First-principles data

| Crystal | Symmetry | Functional | Result |
|---|---|---|---|
| Pd₇AgSb₂ | I4/mmm | r2SCAN | interband ε_2 at 3 eV 11; interband ε_2 at 5 eV 5.1 |
| YPdZnIn | F4̄3m | r2SCAN | interband ε_2 at 0.5 eV 17; interband ε_2 at 0.75 eV 17; interband ε_2 at 1 eV 30; interband ε_2 at 1.25 eV 34; interband ε_2 at 1.5 eV 38; interband ε_2 at 2 eV 14 |
| CaAu₃Si | P4/nmm | r2SCAN | interband ε_2 at 3 eV 6.1; interband ε_2 at 5 eV 5.2 |
| LaRhAsO | P4/nmm | r2SCAN | interband ε_2 at 0.5 eV 7.9; interband ε_2 at 0.75 eV 8.0; interband ε_2 at 1 eV 7.8; interband ε_2 at 1.25 eV 3.2; interband ε_2 at 1.5 eV 2.4; interband ε_2 at 2 eV 6.7 |
| ScHfNiSi₂ | C2/m | r2SCAN | interband ε_2 at 3 eV 12; interband ε_2 at 5 eV 9.9 |
| MgAgAl | Imma | r2SCAN | interband ε_2 at 3 eV 11; interband ε_2 at 5 eV 2.3 |
| CaPdPtGa₅ | Imm2 | r2SCAN | interband ε_2 at 3 eV 11; interband ε_2 at 5 eV 6.7 |
| NdPt2 | Fd-3m | r2SCAN | interband ε_2 at 0.5 eV 51; interband ε_2 at 0.75 eV 60; interband ε_2 at 1 eV 55; interband ε_2 at 1.25 eV 28; interband ε_2 at 1.5 eV 30; interband ε_2 at 2 eV 32 |
| Ca₃AuAl₃ | C2/m | r2SCAN | interband ε_2 at 0.5 eV 54; interband ε_2 at 0.75 eV 38; interband ε_2 at 1 eV 28; interband ε_2 at 1.25 eV 22; interband ε_2 at 1.5 eV 24; interband ε_2 at 2 eV 14 |
| Ca₂Mo₂Si₂C | C2/m | r2SCAN | interband ε_2 at 3 eV 13; interband ε_2 at 5 eV 7.0 |
| marcasite-type RuN₂ | - | r2SCAN | interband ε_2 at 3 eV 12; interband ε_2 at 5 eV 11 |
| SrCoIrB₂ | I4̄m2 | r2SCAN | interband ε_2 at 3 eV 7.5; interband ε_2 at 5 eV 5.8 |
| Hf2AgZn16 | R3m | r2SCAN | interband ε_2 at 3 eV 27; interband ε_2 at 5 eV 6.8 |
| YGaGe | I4₁md | r2SCAN | interband ε_2 at 0.5 eV 79; interband ε_2 at 0.75 eV 46; interband ε_2 at 1 eV 34; interband ε_2 at 1.25 eV 30; interband ε_2 at 1.5 eV 26; interband ε_2 at 2 eV 21 |
| Ti2W | I4/mmm | r2SCAN | interband ε_2 at 0.5 eV 42; interband ε_2 at 0.75 eV 40; interband ε_2 at 1 eV 33; interband ε_2 at 1.25 eV 31; interband ε_2 at 1.5 eV 27; interband ε_2 at 2 eV 20 |
| Ta₂Pd₄Pt | C2/m | r2SCAN | interband ε_2 at 3 eV 26; interband ε_2 at 5 eV 11 |